Calculated properties

## K₂LiYF₆ in Fm-3m
HSE06 results
computed E_gap: 8.99 eV

## ReNCl₄ in I4
HSE06 results
computed minimum vertical gap between the valence and conduction bands: 2.04 eV

## CaMg₄Ag₂Ge₂ in P4/mmm
r2SCAN results
formation energy: -0.34 eV atom⁻¹

## ZnBeGeO₄ in Pnma, temperature: 300
Boltzmann equation in r2SCAN results
mean κ_lat at T = 300 K obtained by solving the phonon Boltzmann equation with r2SCAN force constants: 7.27 W/(m·K)
mean phonon Γ/ω (r2SCAN, 300 K): 1.8 %
relative coherence contribution to the lattice thermal conductivity at 300 K (BTE, r2SCAN): 6 %